Simulation summary

Q: What does HSE06 hybrid DFT give for CrZnF$_6$ in R$\bar{3}$ (under uniaxial strain of -1.2% in the [0001] direction)?
A: The theoretical band-gap energy is 3.16 eV.

Q: What does HSE12s give for B2 cobalt monosilicide (under uniaxial strain of +1% in the [001] direction)?
A: The theoretical band-gap energy is 0.00 eV.

Task: estimate the PBE0+SOC result for In$_2$NaI$_3$ in Immm (ε$_{biax}$ = -1.5% in the (010) plane).
Answer: theoretical smallest direct gap 2.929 eV

Task: estimate the r2SCAN meta-GGA result for Al4P2AsSb in P-42m.
Answer: elastic constant C$_{13}$ 55.66 GPa, elastic constant C$_{33}$ 116.7 GPa, elastic constant C$_{44}$ 56.28 GPa, Poisson's ratio from the Hill-averaged bulk and shear moduli 0.257, Vickers hardness H$_V$ from an empirical formula 6.673 GPa and aggregate compressional wave velocity V$_P$ 6.410 km s⁻¹

Task: estimate the GFN1-xTB (tight binding) result for ordered Sn$_{0.25}$Ge$_{0.125}$Si$_{0.625}$ in P3m1 (ε$_{biax}$ = +1.6% in the (0001) plane).
Answer: strain energy 4.552 meV per atom and average in-plane stress (tensile positive) 1.853 GPa

Task: estimate the SevenNet-0+D3(BJ) (machine-learned potential) result for magnesium methanide in Fm$\bar{3}$m (remark: without LO-TO splitting).
Answer: ω$_{max}$(Γ) 523 cm^-1

Task: estimate the DFT (PBEsol) result for Al$_3$Ga$_2$P$_3$As$_2$ in R3m (ε$_{biax}$ = +1% in the (0001) plane).
Answer: minimum optical phonon frequency ω$_{min}$ at the Γ point (imaginary modes negative) 49.67 cm^-1

Q: What does DFT (PBEsol) give for ordered Zr$_2$Si$_{0.75}$Ge$_{0.25}$ in P422 (remark: without LO-TO splitting)?
A: The ω$_{max}$(Γ) is 335 cm^-1.

Q: What does r2SCAN meta-GGA give for PbSi$_6$C in P$\bar{4}$2m?
A: The ρ$_{calc}$ is 4.255 g/cm³, the avg. NN distance r$_{NN}$ is 2.168 angstrom, the a-axis lattice constant is 5.396 angstrom, the unit cell dimension c is 5.196 angstrom and the avg. NN distance at the Pb site (4 neighbors) is 2.549 angstrom.

Q: What does r2SCAN meta-GGA give for Ag$_4$SiGeS$_6$ in Cm?
A: The theoretical band-gap energy is 0.43 eV.

Task: estimate the DFT (PBEsol) result for InSc$_2$Mg in Cmcm.
Answer: bulk elastic modulus 65 GPa

Task: estimate the r2SCAN meta-GGA result for NiNbTa in Cmmm.
Answer: density of states N(E) averaged over approximately E$_F$ ± 0.4 eV 0.842 states/eV per atom, Γ-point frequency of the computational cell's topmost phonon branch 244.2 cm^-1 and mixing energy relative to Ta$_2$Ni and Nb$_2$Ni in the Fmmm structure 0.140 meV per atom